At the rev-vdW-DF2 on r²SCAN+rVV10 geometries level, one H2 molecule in hydrogenated amorphous carbon (a-C:H) with 36% H (modelled as C96H54) (at one cell's lowest site, centred 2.39 Å from the nearest atom of the undisturbed glass, closest contact H to H 2.29 Å) (remark: not checked against measurements; the glass is a bond-switching model) shows an insertion energy (from the gas phase, negative when bound) of -0.02 eV.
According to r2SCAN, Si dangling-bond defect of the Si_2O≡Si type near the interface of SiO₂ on Si(001) (1.2 Å into the Si from interface 1, total charge 0, reaction: Si• + HF → Si-F + H) (remark: one path at one site in one model; the released atom ends up bonded, not free; more than one step, with one saddle converged; not checked against measurements) has an E_TS relative to neutral DB + HF(g) of 0.52 eV.
According to HSE06 on r²SCAN geometries, an O atom (bonded to 1 In and 2 Ga; to 2 In and 2 Ga without the defect; 2.80 Å from the defect) at interstitial H (charge -1; as H on metal; nearest metals In at 1.7 Å, Zn at 1.9 Å, Ga at 2.3 Å, Ga at 2.9 Å and In at 3.3 Å) in a-InGaZnO (In:Ga:Zn = 1:3:2) (remark: such values missed their lab check; a learned potential made the glass; usually not the lowest form at this charge) has a ¹⁷O NMR quadrupolar coupling parameter C_Q of 5.66 MHz.
At the RPBE//rev-vdW-DF2 level, CH₃F* → CH₃* + F* on the Si-terminated (101̄1) surface of hexagonal MoSi₂ shows an intrinsic activation energy of the surface step, from the adsorbed reactant of 0.89 eV and a transition-state energy relative to the gas-phase reactant of 0.97 eV.
At the transition-state theory with Eckart tunneling on PW6B95-D3(BJ)//ωB97X-D3(BJ) level, the abstraction reaction WCl₆ + CH₃ → WCl₅ + CH₃Cl in the gas phase (remark: not checked against measurements; overstated, as the saddle lies below the reactants; strong spin-orbit coupling is left out) shows a base-10 logarithm of the limiting high-pressure rate constant k_∞ in cm³ molecule⁻¹ s⁻¹ at 100 °C of -10.0, a base-10 logarithm of the limiting high-pressure rate constant k_∞ in cm³ molecule⁻¹ s⁻¹ at 200 °C of -10.2, a base-10 logarithm of the limiting high-pressure rate constant k_∞ in cm³ molecule⁻¹ s⁻¹ at 300 °C of -10.4 and a base-10 logarithm of the limiting high-pressure rate constant k_∞ in cm³ molecule⁻¹ s⁻¹ at 400 °C of -10.4.
According to HSE06, the V_O–F_O complex in rutile GeO₂ (global-minimum configuration found for each charge state) (remark: the pair may not be bound; its two charges lie on unlike sites or axes; not checked against measurements) has a (+3/+1) charge transition level above the VBM at -1.5% hydrostatic volume change of 2.140 eV, a (+3/+1) charge transition level above the VBM at +1.5% hydrostatic volume change of 2.195 eV, a (+3/+1) charge transition level above the VBM at -2% biaxial strain in the (001) plane of 2.272 eV, a (+3/+1) charge transition level above the VBM at +2% biaxial strain in the (001) plane of 2.128 eV, a thermodynamic transition level (+3/+1) relative to the valence band maximum, uniaxial stress along [100] giving -1% strain, energetically preferred orientation of 2.186 eV and a thermodynamic transition level (+3/+1) relative to the valence band maximum, uniaxial stress along [100] giving +1% strain, energetically preferred orientation of 2.164 eV.
According to r2SCAN, wurtzite AlN with 8.33% Lu on the cation sublattice ((0001) film, +2% biaxial strain, Al₄₄Lu₄N₄₈ SQS cell, homogeneous polarization switching via the h-BN-like structure) (remark: not checked against measurements) has an energy barrier to polarisation reversal, ΔE_b of 267.5 meV per formula unit, a total energy change on polarization reversal with the dopant configuration frozen of 0.3 meV per formula unit and a spontaneous polarization P_s (half the switched charge along c) of 118.1 μC/cm².
According to HSE06 (partly with r²SCAN force constants) + T-matrix and Boltzmann transport, interstitial Zn in BN (F-43m) (charge +2, no free-carrier scattering, 1e20 defects/cm³, 300 K, relaxation-time approximation) (remark: the same calculation in r2SCAN missed its lab check on dopants that give free carriers; the defect's scattering is probably a little low; from a small supercell, whose images affect the defect strongly) has a frequency up to which the spectral thermal conductivity integrates to 50% of κ_lat of 9.4 THz and a mean free path below which phonons carry 50% of the heat of 110 nm.
According to ωB97M-V//ωB97X-D3(BJ), the gas-phase dissociation NC4H8 → C4H7N (SMILES C1=NCCC1) + H (parent molecule: the neutral radical of the pyrrolidino ligand) (remark: not checked against measurements) has a bond dissociation energy (BDE) at 0 K of 1.27 eV.
According to r2SCAN, the O_N–C_Si complex in β-N₄Si₃ (P6₃/m, No. 176) (q = -1, 3-fold coordinated N site, host N–Si bond lengths 1.73–1.74 Å) has a mean Bader charge on 3 N atoms at 1.9 Å from the defect centre of -1.90 e, a Bader effective charge of an individual Si atom at a distance of 2.5 Å from the defect center of 3.12 e, a Bader effective charge of an individual Si atom at a distance of 2.6 Å from the defect center of 3.12 e, a Bader effective charge of an individual Si atom at a distance of 2.9 Å from the defect center of 3.07 e, a Bader effective charge of an individual N atom at a distance of 3.1 Å from the defect center of -2.31 e and a Bader effective charge of an individual Si atom at a distance of 3.2 Å from the defect center of 3.07 e.
According to r²SCAN on r²SCAN+rVV10 geometries, the reaction Nb-O + H2O → Nb-OH + H-O of one molecule with one Nb-O bond in Nb₂O₅ (amorphous) (at one 1.86 Å bond selected for low transition-state and product energies, attacked Nb coordinated by 5 O, leaving O by 2 Nb, Nb–O–Nb angle 110°) (remark: barely checked against measurements; a learned potential made the glass; other bonds change too; probably about 0.2 eV too low, to judge by coupled cluster on molecules; the search is unsure in glasses with a metal; the attacked bond doesn't fully break; counted from a lower form of the glass) has an E_TS (vs. free gas + empty glass) of -0.14 eV.
According to optB88-vdW//rev-vdW-DF2, detachment of CH₃CH from surface-bound Ru(CH₃CH), with both CH₃CH and Ru staying adsorbed, on Ru(101̄5) (remark: this method puts whole depositions too far uphill) has a surface reaction energy ΔE, each adsorbate in its own cell of 0.05 eV.
At the HSE06 level, an O vacancy with added S near the interface of amorphous SiO2 on amorphous InGaZnO4 (model 2) (3.2 Å into the amorphous InGaZnO4 from interface 1) (remark: one site in one model; not checked against measurements) shows a detachment energy of sulfur as a free atom, with the charge state staying at 0 of 4.83 eV and an energy released on binding a free S atom, with the Fermi level at the conduction-band minimum of amorphous InGaZnO₄ of 4.83 eV.
At the HSE06//r²SCAN+rVV10 level, the reaction H(surface) + HCl(g) → Cl(surface) + H2(g) on Si(100)-(2×1):H (one H on each dimer atom) with 5.1 H per nm² replaced by Cl (cell area 1.18 nm²) (remark: r2SCAN+rVV10 missed its lab check on metals) shows an integral reaction energy at this coverage, averaged from zero coverage of -0.62 eV and an average reaction energy from 3.4 per nm² to this coverage of -0.57 eV.
At the rev-vdW-DF2//r²SCAN+rVV10 level, pyridine adsorbed on amorphous Al₂O₃ surface bearing 7.2 OH groups per nm² (supercell area of 1.11 nm²) (remark: not checked against measurements; includes a surface proton's move; one patch of a glass that a learned potential made; the slab has a lower form) shows a molecular E_ads, negative for exothermic adsorption of -1.34 eV.
According to r²SCAN+rVV10, isopropoxodimethylaluminium adsorbed on a full inhibitor layer of (dimethylamino)trimethylsilane (bound by SiMe3(NMe2) → SiC5H14N* + ½ H2; 2.0 per nm²) on bare W(110) (1.48 nm² cell) has a shortest Al–C distance between the molecule and an inhibitor (Al in the molecule, C in the inhibitor) of 2.78 Å, an Al height of the precursor above the pristine layer's top heavy atom of 1.8 Å and a Bader net charge of the adsorbate of -0.01 e.